{"formula": "oxygen on Al(111) at +3% strain", "xc": "r2SCAN (our DFT code)", "O adsorption energy at 1/4 ML [eV]": -4.45, "O adsorption energy from 1/4 to 1/2 ML [eV]": -5.04, "change in work function at 1/4 ML [eV]": 0.18, "upright O vibration at 1/4 ML [cm⁻¹]": 391}
{"formula": "O* on strained Ag(111) (ε = -4%)", "xc": "the mean of r2SCAN and BEEF-vdW", "O adsorption energy at 1/4 ML [eV]": -0.158, "O adsorption energy from 1/4 to 1/2 ML [eV]": 0.826, "O adsorption energy from 1/2 to 1 ML [eV]": 1.76, "change in work function at 1/4 ML [eV]": 1.65, "upright O vibration at 1/4 ML [cm⁻¹]": 398, "energy of swapping the top two layers under oxygen [eV/atom]": 0.00}
{"formula": "O hopping along Si³⁺-CH2(for O)-Si⁴⁺ at a thick Si(001)/SiO2 interface, model F (across 7: Si-O-Si 132°)", "xc": "PET-MAD (a learned potential)", "energy change in the hop [eV]": -0.158, "migration barrier [eV]": 1.98}
{"formula": "O on V(110)", "xc": "r2SCAN (our DFT code, four layers)", "O adsorption energy at 1/4 ML [eV]": -5.44, "change in work function at 1/4 ML [eV]": -0.28}
{"formula": "a (11-21) grain boundary in Ru with its tight atom taken out", "xc": "PET-MAD (a learned potential)", "segregation energy per defect [eV]": -0.846, "excess volume [Å]": 0.410}
{"formula": "Σ13 coincidence site lattice boundary on the (134) plane in molybdenum", "xc": "r²SCAN", "boundary energy [J/m²]": 1.95, "excess volume [Å]": 0.276, "specific resistance [fΩ m²]": 0.7552}
{"formula": "Ru (11-22) grain boundary with O segregated to interstitial sites 1 and 2", "xc": "PET-MAD (a learned potential)", "segregation energy per defect [eV]": -0.556, "boundary energy [J/m²]": -0.217, "excess volume [Å]": 0.808}
{"formula": "chemisorbed O on 1 ML of Al on Li-covered Mg(0001) strained by -1.5%", "xc": "PET-MAD (a learned potential)", "O adsorption energy at 1/4 ML [eV]": -5.45, "O adsorption energy from 1/4 to 1/2 ML [eV]": -5.69, "O adsorption energy from 1/2 to 1 ML [eV]": -6.38, "upright O vibration at 1/4 ML [cm⁻¹]": 234}
{"formula": "a Σ7(123) grain boundary in Mo with C in hole 1 and C in hole 3 and S for its roomy atom", "xc": "PET-MAD (a learned potential)", "segregation energy per defect [eV]": -1.52, "excess volume [Å]": 1.15}
{"formula": "(10-14) ruthenium grain boundary decorated with C interstitials in voids 1 and 3 and a substitutional C atom on the compressed lattice site", "xc": "PET-MAD (a learned potential)", "segregation energy per defect [eV]": -0.722, "boundary energy [J/m²]": 0.297, "excess volume [Å]": 0.656}
{"formula": "oxygen on Sc(0001)", "xc": "r2SCAN (our DFT code, four layers)", "O adsorption energy at 1/4 ML [eV]": -6.84, "change in work function at 1/4 ML [eV]": -0.04, "upright O vibration at 1/4 ML [cm⁻¹]": 285}
{"formula": "a Σ11(113) grain boundary in Ir with H in hole 1", "xc": "LDA (Quantum ESPRESSO, on a learned potential's structure)", "segregation energy per defect [eV]": -0.352, "boundary energy [J/m²]": 0.187}
{"formula": "substitutional As on Si site 2 (1 Ge and 3 Si neighbors) in layer 4 of the a-Ti0.50(Si,Ge)0.50/Si0.5Ge0.5 interface (sample 9)", "xc": "r2SCAN (VASP, relaxed, k points: 4)", "segregation energy from the bulk [eV]": -0.247, "shift of the electron barrier [eV]": -0.544, "volume added by the dopant [Å³]": 4.89}
{"formula": "a-Ti0.33Si0.67/Si (contact sample 2, dopant: S_Si, plane 1, site 1, NN: 4 Si)", "xc": "HSE06 + spin-orbit coupling", "segregation energy from the bulk [eV]": -1.82, "shift of the electron barrier [eV]": -0.488}
{"formula": "oxygen on Re(0001) at +5% strain", "xc": "BEEF-vdW (VASP)", "O adsorption energy at 1/4 ML [eV]": -3.70, "O adsorption energy from 1/4 to 1/2 ML [eV]": -3.58, "O adsorption energy from 1/2 to 1 ML [eV]": -3.14, "change in work function at 1/4 ML [eV]": 0.08}
{"formula": "Al for Si in the film (site 1, with 2 Ti and 4 Si as neighbours) at a contact of amorphous Ti0.50Si0.50 on Si, sample 6", "xc": "a tunnelling model on r2SCAN (VASP, relaxed)", "log10 of the contact resistivity in Ω cm²": -8.82}
{"formula": "substitutional selenium dopant at the amorphous-Ti0.50Si0.50-on-Si contact (wide sample 4, atomic layer 1, Si site 4, neighbouring atoms: 3 Ti and 2 Si)", "xc": "HSE06 + spin-orbit coupling", "segregation energy from the bulk [eV]": -2.63, "shift of the electron barrier [eV]": 0.0575}
{"formula": "amorphous Ti0.62(Si,Ge)0.38 contact to Si0.5Ge0.5 with P substituting for Si in the film (site 3 of sample 1, neighbours: 5 Ti, 2 Ge)", "xc": "PET-MAD (a learned potential, unrelaxed)", "segregation energy from the bulk [eV]": -0.87}
{"formula": "Ga for Si in plane 2 (site 3, with 2 Ge and 2 Si as neighbours) at a contact of amorphous Ti0.50(Si,Ge)0.50 on Si0.5Ge0.5, wide sample 6", "xc": "HSE06 + spin-orbit coupling", "segregation energy from the bulk [eV]": -0.443, "shift of the electron barrier [eV]": 0.207}
{"formula": "O2/Pd(111) (clean surface)", "xc": "BEEF-vdW (Quantum ESPRESSO)", "O2 dissociation barrier [eV]": 0.083, "O2 dissociative adsorption energy [eV]": -1.95, "work function before O2 arrives [eV]": 5.42}
{"formula": "sample 15 of silicon contacted by amorphous Ti0.50Si0.50 with the Si atom at site 4 of plane 2 (adjacent to 1 Ti and 4 Si) replaced by As", "xc": "r2SCAN (VASP, relaxed)", "segregation energy from the bulk [eV]": -0.453, "shift of the electron barrier [eV]": -0.239, "volume added by the dopant [Å³]": 3.68}
{"formula": "Σ3 (111) twin boundary in copper with boron replacing the host atom at the crowded site", "xc": "r2SCAN (our DFT code, relaxing)", "segregation energy per defect [eV]": -0.255, "boundary energy [J/m²]": -0.72, "excess volume [Å]": 1.16, "specific resistance [fΩ m²]": 0.5226}
{"formula": "the insertion of SiCl2 into H3SiH2Si-Cl", "xc": "MP2 (Psi4)", "binding energy of the complex [kJ/mol]": 21.13, "insertion barrier [kJ/mol]": 26.80, "reaction energy [kJ/mol]": -167.95}
{"formula": "Ir Σ3(111) with substitutional P at one expanded GB site in a cell of 3 times the boundary area", "xc": "PET-MAD (a learned potential)", "segregation energy per defect [eV]": 0.0864, "boundary energy [J/m²]": 0.149, "excess volume [Å]": 0.680}